DFT results

At the rev-vdW-DF2 level, the band of the O-H stretch of hydrogen-bonded OH bonded to Si (one mode per cell) at the reacting site after the step Hf-O-H* + Hf(NMe2)4 → Hf-O-Hf(NMe2)3* + HNMe2 (earlier: HfCl4 binds at O-H and loses Cl as HCl, then H2O replaces the grafted group's Cl with OH, releasing HCl (three times)) on hydroxylated α-cristobalite SiO2(101) (single silanols, 4.9 OH/nm²) (supercell cross-section 1.6 nm²) (remark: such values missed their lab check in r2SCAN+rVV10; the product may have lower forms) shows a wave number (harmonic) of 1798 cm^-1.